Calculated properties

The (100) surface plane of hafnium tin oxide HfSnO4 [P-42_1m] (9.7 Å film) was studied in PBEsol, where its ionization potential equals 7.89 eV.
a CdHgSSe(11-20) slab [P3m1] (8.4 Å film) was studied in HSE06, where its ionization potential equals 6.23 eV.
a Tl3AsSe2S(010) slab [Cm] (14.4 Å film) was studied in WC, where its ionization potential equals 4.48 eV.
A sheet of Bi2Sb2As2Se2Te7 was studied in PBE (remark: doubtful), where its ionization potential equals 5.02 eV.
Within PBE+D3(BJ), a wurtzite CuCl(11-20) slab [P6_3mc] (5.6 Å film) is found to have an ionization potential of 5.43 eV.
The (100) surface of Li3PS4 [I-42m] (11.1 Å film) was studied in PBE0@PBE, where its ionization potential equals 6.82 eV.
Within PBE+D3(BJ), a 2D sheet of Bi2InSbS6 [Cm] (2 layers) (remark: doubtful) is found to have an ionization potential of 6.22 eV.
Within LDA, a 2D sheet of bismuth telluride Bi2Te3 [R-3m] (1 layer) is found to have an ionization potential of 5.52 eV. In the lab, Bi2Te3 (R-3m) shows an ionisation energy of 5.3 eV (photoemission threshold).
The (0001) surface of α-quartz GeO2 [P3221] (9.5 Å film) was studied in PBE0@PBE, where its ionization potential equals 10.00 eV.
Within PBE, a GaAl5P2As4(010) slab [Cm] (6.0 Å film) is found to have an ionization potential of 5.32 eV.
The (100) surface plane of potassium copper sulfide KCu3S2 [C2/m] (19.8 Å film) was studied in LAK, where its ionization potential equals 3.46 eV.
A (110) slab of barium chloride BaCl2 (about 10 Å thick, with Ca for the outermost Ba) was studied in HSE06@PBE, where its ionization potential equals 7.55 eV.
an alpha-YbH2(100) slab (11.3 Å film) was studied in PBEsol (remark: 4f levels left out), where its ionization potential equals 5.43 eV.
an ordered Hg0.5Cd0.5Se(11-20) slab [P3m1] (4.4 Å film) was studied in PBE+D4, where its ionization potential equals 5.68 eV.
Within HSE06@PBE, a 2D sheet of ordered SnS1.5Se0.5 [Cm] (1 layer) (remark: doubtful) is found to have an ionization potential of 6.96 eV.
Within r2SCAN, the (11-20) surface of Zn2SeTe [R3m] (6.2 Å film) is found to have an ionization potential of 5.67 eV.
Within LDA, the (10-10) surface of KTlCl2 [P-3m1] (3.7 Å film) is found to have an ionization potential of 6.02 eV.
Within HSE06@PBE, a BaSeS(010) slab [Cc] (4.9 Å film) is found to have an ionization potential of 5.87 eV.
Within PW91, a HfOS(001) slab [P2_13] (11.3 Å film) is found to have an ionization potential of 5.07 eV.
Within LDA, the (010) surface plane of hafnium oxide HfO2 [Pca2_1] (15.1 Å film) is found to have an ionization potential of 7.47 eV.
Within PBEsol, the (010) surface plane of demicheleite-(I) (BiSI) (6.3 Å film) is found to have an ionization potential of 5.49 eV. In the lab, BiSI (Pnma) shows an ionisation energy of 6.1 eV (approximate; BiOI contamination observed on sample surface).
A 2D sheet of lead tin oxide PbSn2O3 [P2_1/m] (2 layers) was studied in LDA, where its ionization potential equals 4.70 eV.
A 2D sheet of ordered Cd0.5Mg0.5Cl2 [C2/m] (2 layers) was studied in PBE+D3(BJ), where its ionization potential equals 7.90 eV.
The (11-20) surface of NaYS2 [R-3m] (4.0 Å film) was studied in PBE0@PBE, where its ionization potential equals 6.74 eV.
Within PBE, a hexagonal CdS(10-10) slab (10.9 Å film) is found to have an ionization potential of 5.94 eV. When CdS (P63mc) is measured, the ionisation energy is 7.21 eV.
Within PBE, an ordered Ga0.5Al0.5As(010) slab [Cm] (8.0 Å film) is found to have an ionization potential of 5.06 eV.
Within vdW-DF2, a matlockite-type SrFCl(100) slab [P4/nmm] (10.4 Å film) is found to have an ionization potential of 6.66 eV.
The (001) surface of clinopyroxene MgGeO3 [C2/c] (7.7 Å film) was studied in HSE06@PBE, where its ionization potential equals 7.80 eV.
A sheet of Sn2Ge2TeSe3 was studied in RPBE (remark: doubtful), where its ionization potential equals 4.03 eV.
Within HSE06@PBE, a rock-salt PbSe(001) slab [Fm-3m] (6.1 Å film) is found to have an ionization potential of 4.60 eV.
Within PBE, a scheelite-type BaWO4(001) slab [I4_1/a] (6.5 Å film) is found to have an ionization potential of 6.83 eV.
The (010) surface of TaNbO5 [P21/m] (7.7 Å film) was studied in HSE06@PBE, where its ionization potential equals 7.65 eV.